Calculated properties

Task: estimate the DFT-HSE06 result for the Si-site vacancy in the interface region of SiO<sub>2</sub> on a 4H-SiC(1-100) substrate (1.1 Å deep in the 4H-SiC at interface 2, bonded to 3 C atoms and 1 O atoms) (remark: one site in one model; the defect moves or rebonds away from this site; this method missed its lab check).
Answer: C-13 Fermi contact hyperfine constant A<sub>iso</sub> of the most spin-polarized atom, charge state +1 123.5 MHz